DFT results

| compound | symmetry | functional | longitudinal speed of sound in a polycrystal [km/s] | transverse speed of sound in a polycrystal [km/s] | elastic Debye temperature [K] |
|---|---|---|---|---|---|
| GaAl2PSb2 | Imm2, orthorhombic | PBEsol | 4.989 | 2.820 | 316.1 |